r2SCAN+U predicts that Ba2 O4 V1 in P21/c (remark: the magnetic order is undecided) has a net spin moment of 0.14 μB per atom.
rev-vdW-DF2 gives As1 Hg1 Sb1 in I212121 a net spin moment of 0.00 μB per atom.
r²SCAN predicts that FeGa6Si2 in P-62m has a net spin moment of 0.00 μB per atom.
r2SCAN+U gives SrCu3Sn4O12 in Im-3 a net spin moment of 0.15 μB per atom.
r²SCAN predicts that Co4 Mg1 Sc5 in P4/mmm has a net spin moment of 0.14 μB per atom.
r²SCAN gives Ge1 S4 Se4 V4 in F-43m (remark: the magnetic order is undecided) a net spin moment of 0.00 μB per atom.
r²SCAN gives Bi3 Ir1 O7 in Cmcm (remark: the magnetic order is undecided) a net spin moment of 0.07 μB per atom.
r²SCAN gives Au4 Ta1 in I4/mmm a net spin moment of 0.00 μB per atom.
r²SCAN predicts that Bi1 Eu1 O6 Sr2 in P21/c has a net spin moment of 0.60 μB per atom.
r2SCANh gives rock-salt magnesium oxide a net spin moment of 0.00 μB per atom.
r²SCAN predicts that Co1 Fe1 Zr1 in Imma has a net spin moment of 0.93 μB per atom.
r2SCAN+U predicts that Mn1 O8 P2 Sn1 in P21/m has a net spin moment of 0.00 μB per atom.
r²SCAN predicts that yttrium oxytungstate (Y2WO6) in P42/mnm has a net spin moment of 0.00 μB per atom.
optB86b-vdW predicts that titanium triselenide (TiSe3) in P21/m has a net spin moment of 0.00 μB per atom.
r2SCAN+rVV10 gives C6ON2S4F in Cmc21 (remark: the magnetic order is undecided) a net spin moment of 0.04 μB per atom.
r²SCAN predicts that Ag3 Au5 in Cmmm has a net spin moment of 0.00 μB per atom.
r²SCAN predicts that Ni2 Y4 Zn3 in P2/m has a net spin moment of 0.00 μB per atom.
r2SCAN+rVV10 gives Br2 La2 Pb1 in P-3m1 a net spin moment of 0.00 μB per atom.
r2SCAN+rVV10 predicts that B3 Na1 S5 in P1 has a net spin moment of 0.00 μB per atom.
r²SCAN gives Pt2 W1 in Immm a net spin moment of 0.00 μB per atom.
r2SCANh predicts that Hg3ZnTe4 in I-42m has a net spin moment of 0.00 μB per atom.
r2SCAN+U gives monoclinic ferric phosphate a net spin moment of 0.00 μB per atom.
r²SCAN gives Dy2 Ga3 Ir1 in P63/mmc (remark: 4f moments left out; the magnetic order is undecided) a net spin moment of 0.05 μB per atom.
r²SCAN predicts that NiAs-type CuSn has a net spin moment of 0.00 μB per atom.